DFT-r2SCAN gives tetragonal Ir5ZnAl4 (P4/mmm, No. 123) (remark: metallic, and in good metals electrons carry most of the heat) an electronic thermal conductivity LσT at 300 K (Wiedemann–Franz) of 280 W/mK, a ratio of bulk to shear moduli (K/G) of 1.81, a longitudinal wave velocity of 5.53 km/s, a transverse sound velocity of 3.12 km/s, an average sound velocity of 3.47 km/s, a Debye temperature of 435 K and a glass limit of κ_lat of 1.2 W/mK. DFT-r2SCAN gives monoclinic RbK2Pb2F7 (C2/m, No. 12) a me* of 0.79 m_0. DFT-r2SCAN predicts that tetragonal Ta4AlP (P4/mcc, No. 124) has an unscreened Drude ħω_p of 2.53 eV, a minimum unscreened plasma energy over polarizations of 2.45 eV, a lowest volume plasmon energy Ep of 20.91 eV, a fraction of incident sunlight absorbed by an opaque specimen of 43 %, a daylight transmittance of a 10 nm film of 18 % and a spectral width of the indefinite-permittivity range of 0.00 eV. DFT-r2SCAN gives monoclinic Zr2NbC2 (C2/m, No. 12) a DOS at EF of 0.47 per eV per atom. DFT-r2SCAN gives tetragonal Ca2CuZn4Ga3 (P-4m2, No. 115) a G of 26.9 GPa, a tensile modulus of 71.2 GPa, a Poisson's ratio σ of 0.33, a density of 5.55 g cm⁻³, a hydrostatic bulk modulus of 67.5 GPa and a universal anisotropy index A^U of 0.38. DFT-r2SCAN predicts that orthorhombic Sr2Rh3Sn4 (Fmmm, No. 69) has a Drude plasma frequency of 3.48 eV, a r.m.s. Fermi speed of 4.85 ×10⁵ m/s, a λ × ρ0 of 21.2 ×10⁻¹⁶ Ω m², a minimum plasma frequency of 2.84 eV, a largest principal plasma frequency of 4.26 eV and a ρ × λ (best axis) of 15.0 ×10⁻¹⁶ Ω m². DFT-r2SCAN gives ZnWO3F2 (Cmcm) a cohesion energy calculated with SO coupling of 5.17 eV atom⁻¹. DFT-r2SCAN gives Rb3Ga2F9 (P63/mmc) an average Rb Bader charge of 0.92 e, an average Ga Bader charge of 2.15 e and an average F Bader charge of -0.79 e. DFT-HSE06 gives monoclinic lithium tartrate (Cc, No. 9) a computed band gap Eg of 6.24 eV. r2SCAN + spin-orbit coupling gives monoclinic Ba3Si4As6 (P2_1/m, No. 11) a spin splitting of the valence band of 0.00 meV, a linear-in-k valence-band spin-splitting parameter of 0.00 eV Å, a spin-splitting energy ΔE (CB) of 0.00 meV and a conduction-band spin-splitting coefficient α of 0.00 eV Å. DFT-r2SCAN gives Cs2KHfOF5 (I4mm) a computed direct gap Eg^dir of 5.49 eV and a computed electronic band gap Eg with SOC included of 5.46 eV. r2SCAN+rVV10 shifted to the HSE06 gap predicts that trigonal Cs3As2Cl9 (P-3m1, No. 164) has a refractive index in the long-wavelength limit of 2.03, an optical permittivity ε_opt of 4.11, a refractive index at 589 nm of 2.14, a static electronic birefringence of 0.000, a double refraction for 589 nm light of 0.002 and a constringence of 11. DFT-r2SCAN gives La2MgRuO6 (R-3) an abs(CQ) for Mg of 2.15 MHz, a Mg NQR frequency ν_NQR (highest line) of 0.646 MHz, a Ru-site Vzz of -17.6 ×10²¹ V/m², an electric field gradient asymmetry η at the ruthenium nucleus of 0.00, an abs(CQ) for Ru of 195 MHz and a Ru NQR frequency ν_NQR (highest line) of 58.6 MHz. DFT-r2SCAN gives tetragonal Y2RuSnC (P4/mmm, No. 123) a density of states at the Fermi level with spin-orbit coupling of 0.44 per eV per atom. DFT-r2SCAN gives cubic Sc2NiIr (Fm-3m, No. 225) a volume-normalized absorption cross section of a small nanosphere in water (400–700 nm) of 20 μm²/μm³ and a volume-normalized absorption cross section of a small nanosphere in water (700–1350 nm) of 6.5 μm²/μm³. r2SCAN+U+rVV10 gives rhombohedral MnGe3Br8 (R-3m, No. 166) a me* in the ab plane of 0.33 m_0 and an electron effective mass along [001] of 3.1 m_0. r2SCAN shifted to the HSE06 gap predicts that tetragonal Na3MoH8 (I-42m, No. 121) has a refractive index perpendicular to the c axis at 589 nm of 1.88 and a nc(589 nm) of 1.87. DFT-r2SCAN gives orthorhombic YAsO (Imm2, No. 44) an interband contribution to ε2 at 0.5 eV of 0.55, an interband contribution to ε2 at 0.75 eV of 0.40, an interband contribution to ε2 at 1 eV of 0.72, an interband contribution to ε2 at 1.25 eV of 8.4, an interband contribution to ε2 at 1.5 eV of 15 and an interband contribution to ε2 at 2 eV of 22. r2SCAN+rVV10 predicts that monoclinic Tl2InUTe4 (P2/m, No. 10) has an occupied Te 5p band center relative to the Fermi level of -2.55 eV. r2SCAN+rVV10 gives monoclinic Na3LiPa2Te6 (C2/m, No. 12) a nearest-neighbour bond length d(Pa–Te) of 3.08 Å, a nearest-neighbour bond length d(Li–Te) of 3.11 Å and a nearest-neighbour bond length d(Na–Te) of 3.19 Å. DFT-HSE06 predicts that monoclinic palladium(II) fluoride (P2_1/c, No. 14) has a computed band gap Eg of 2.62 eV. DFT-r2SCAN predicts that tetragonal Hf4Co (I4/m, No. 87) has a saturation magnetization of 0.17 T and a spin polarization P at the Fermi energy of 11 %. DFT-r2SCAN predicts that monoclinic SrZn3Sn2 (C2/m, No. 12) has a density of states at the Fermi level with spin-orbit coupling of 0.27 per eV per atom. DFT-r2SCAN gives hexagonal Ti3Rh2Ga3 (P-62m, No. 189) a Drude plasma frequency of 2.55 eV, a r.m.s. Fermi speed of 3.01 ×10⁵ m/s, a λ × ρ0 of 25.1 ×10⁻¹⁶ Ω m², a minimum plasma frequency of 1.99 eV, a largest principal plasma frequency of 3.40 eV and a ρ × λ (best axis) of 15.3 ×10⁻¹⁶ Ω m². DFT-r2SCAN gives monoclinic Na3PaGe2S6 (C2/m, No. 12) a number of electrons in occupied 3p states per S atom of 4.7 and an occupied S 3p band center relative to the valence band maximum of -2.41 eV. DFT-r2SCAN predicts that monoclinic Mg3Hf2NbN6 (C2/m, No. 12) has a spectral width of the indefinite-permittivity range of 0.33 eV and an avg. Im ε_inter for λ from 800 to 2500 nm of 0.99. r2SCAN+U shifted to the HSE06 gap predicts that Cs2KMoF6 (Fm-3m) has a refractive index in the long-wavelength limit of 1.56, an optical permittivity ε_opt of 2.43, a refractive index at 589 nm of 1.57, a constringence of 65, a threshold energy for direct absorption of 1 per micrometer of 6.98 eV and a computed blueshift of the absorption onset from the bandgap of 2.58 eV. DFT-r2SCAN gives tetragonal ScTiNi4Al2 (P4/mmm, No. 123) a C11 of 275 GPa, a C12 of 81.8 GPa, a C13 of 125 GPa, a C33 of 221 GPa, a C44 of 89.8 GPa and a C66 of 50.1 GPa. DFT-r2SCAN gives tetragonal CaRu2Sn2B (P4/mmm, No. 123) an abs(CQ) for Ru of 48.6 MHz, a Ru NQR frequency ν_NQR (highest line) of 13.5 MHz, a Sn-site Vzz of 3.03 ×10²¹ V/m², an electric field gradient asymmetry η at the tin nucleus of 0.00, a B-site Vzz of 2.01 ×10²¹ V/m² and an electric field gradient asymmetry η at the boron nucleus of 0.00. DFT-r2SCAN predicts that cubic ScZrRuRh (F-43m, No. 216) has a volume-normalized absorption cross section of a small nanosphere in water (400–700 nm) of 15 μm²/μm³ and a volume-normalized absorption cross section of a small nanosphere in water (700–1350 nm) of 4.9 μm²/μm³. DFT-r2SCAN predicts that Sc2MoFe3 (P63/mmc) has a CIELAB lightness of 78, a color coordinate a* of 0.00, a CIELAB b* (+ yellow, − blue) of 2 and a metric chroma C*ab of 2. r2SCAN+rVV10 predicts that cubic Na6CaI8 (Fm-3m, No. 225) has a number of electrons in occupied 5p states per I atom of 5.7 and an occupied I 5p band center relative to the valence band maximum of -1.00 eV.